{"formula": "theta-Al2O3", "sg": "C2/m, monoclinic", "case": "Al-site Ga complexed with O-site N, charge 0, spin 1/2, on the Al site with 4 O at a mean 1.77 Å and the O site with 3 Al at a mean 1.79 Å, about C1 symmetry, nucleus: Al with 5 O at 1.88 to 2.02 Å and 1 N at 1.90 Å, 1.9 Å from the atom with the most spin", "xc": "DD-PBE0 on HSE06 geometries", "remark": "the isotropic part lacks core polarization", "²⁷Al isotropic hyperfine coupling constant [MHz]": -30.4, "²⁷Al dipolar hyperfine coupling b (A∥ = a_iso + 2b) [MHz]": 0.78}
{"formula": "wurtzite AlN", "case": "Al-site Hf, charge -1, spin 1, about Cs symmetry, nucleus: Al with 4 N at 1.84 to 1.91 Å, 5.25 Å from the atom with the most spin", "xc": "r2SCAN on HSE06 geometries", "remark": "the ground state is unsure; the isotropic part lacks core polarization", "²⁷Al isotropic hyperfine coupling constant [MHz]": 34.5, "²⁷Al dipolar hyperfine coupling b (A∥ = a_iso + 2b) [MHz]": 1.48}